First-principles data

PdCs4Ge2O7 [P-1, No. 2] by r²SCAN -> energy above hull 0.0 meV/atom, cohesive energy 4.17 eV/atom, density 4.73 g/cm³
Bi2YbS4 [Pnma, No. 62] by r²SCAN -> energy above hull 58 meV/atom, cohesive energy 3.59 eV/atom, density 7.14 g/cm³, formation energy with spin-orbit coupling -0.885 eV/atom